Calculated properties

GW (G0W0 from PBEsol) run on nitrous oxide [Pnma, No. 62], at 1 GPa finished: calculated min. direct gap = 10.36 eV
SOGGA11-X run on delafossite AgAlO2 [R-3m], -2.25% uniaxial strain along [1-100] finished: calculated min. direct gap = 6.238 eV